Quantum ESPRESSO (PBE, equivalent core) predicts that the NC–Si–CH₂–Si–NH₂ surface dimer under −1% strain has a Si 2p binding energy shift of the right atom of 0.71 eV.

r2SCAN+rVV10 gives the (111̄) surface plane of PtIrCl₇F (C2) (remark: may be polar) a surface energy of 0.30 J m⁻².

HSE06 predicts that LiInO₂ (R3̄m) has a calculated direct band gap of 4.10 eV.

HSE06+D3 predicts that MgSO₃ (R3̄) has a net magnetic moment μ of 0.00 Bohr magnetons per atom.